DFT results

Within r²SCAN, In12La3Mg (P4/mmm) is found to have a lattice parameter a of 4.766 angstrom and a cell parameter along the c axis of 18.57 angstrom.

Within DFT-LDA, the (010) facet of CdMgSe4Zn2 (Cm) (film thickness 10.3 Å) is found to have an ionization potential (IP) of 5.83 eV.

A neutral vacancy on the Se sublattice (V_Se) (site 3 of 3) in HfSeTe (Cm) (27-atom supercell, elemental reference states) was studied in HSE06+D3(BJ) (remark: doubtful: it includes the strain energy of another functional's geometry), where its E_form equals 4.47 eV.

Within rVV10, a neutral Li interstitial in CrPSe4 (P-1) (36-atom cell) (remark: doubtful: the moment doesn't fit the electron count, so bands are partly filled on this k-mesh) is found to have a total magnetization of the cell of 17.85 Bohr magnetons and a maximum site-projected spin moment of 2.931 Bohr magnetons.